First-principles data

## bare W(110), inhibitor layer of acetylacetone (enol) (bound by Hacac → C5H7O2* + ½ H2), 1.48 nm² cell, 0.7 molecules per nm²
r2SCAN+rVV10 results
remark: this form may be reached only by further steps
⟨d(C–W)⟩ for bonds to the surface: 2.35 Å
⟨d(O–W)⟩ for bonds to the surface: 2.12 Å
average Bader charge on each molecule's largest adsorbed fragment: -1.84 e
change in the cell's dipole moment from the uninhibited surface (positive if its positive end points outward): 0.47 e Å